With r2SCAN+rVV10, we obtain for the reaction BCl3(g) + H* → BCl2* + HCl(g) (exchange with a surface group; the two bonds swap partners) at a surface Ge atom next to Ge on H-terminated Si(001)-(2×1) (2.36 nm² supercell) a d(B–Ge) at the TS (bond formed) of 2.23 angstrom, a d(Cl–H) at the TS (bond formed) of 1.56 angstrom, a transition-state interatomic distance of the Ge–H bond broken in the reaction of 1.97 angstrom, a transition-state interatomic distance of the B–Cl bond broken in the reaction of 2.33 angstrom and a lower bound on the imaginary mode frequency at the first-order saddle point of 655 cm⁻¹.
With r2SCAN+rVV10, we obtain for the reaction BH3(g) → BH2* + H* (dissociative adsorption) at the two atoms of one dimer (bare Ge and bare Ge) on clean Si0.75Ge0.25(001)-(2×1) surface of a layer commensurate with the silicon lattice (−1.0% in-plane strain) (2.36 nm² supercell) (remark: one random arrangement of the alloy) a d(B–Ge) at the TS (bond formed) of 2.02 angstrom, a d(H–Ge) at the TS (bond formed) of 1.57 angstrom, a transition-state interatomic distance of the B–H bond broken in the reaction of 1.91 angstrom and a lower bound on the imaginary mode frequency at the first-order saddle point of 371 cm⁻¹.